{"compound": "monoclinic ZnMg5O6", "space_group": "C2/m", "system": "V(O)⁰ center (next to 4 Mg and 2 Zn), 24-atom cell", "method": "PBE", "average outward breathing displacement of the defect's nearest neighbours [Å]": -0.035, "largest displacement magnitude among host-lattice atoms [Å]": 0.296}
{"compound": "(100) orthorhombic HgGeSe2 surface", "space_group": "Pmn21", "system": "5.9 Å film", "method": "PET-OMAD-S (machine-learned potential)", "E_surf [J m-2]": 0.4}
{"compound": "MgZn3O4", "space_group": "Amm2", "system": "(010) surface, 4.0 Å film", "method": "PBE", "E_surf [J m-2]": 2.6}
{"compound": "orthorhombic Mo3WTe8", "space_group": "Imm2", "method": "PBE0", "calculated largest spacing between adjacent energy levels near the Fermi level [eV]": 1.857, "calculated highest occupied to lowest unoccupied eigenvalue gap [eV]": 1.857}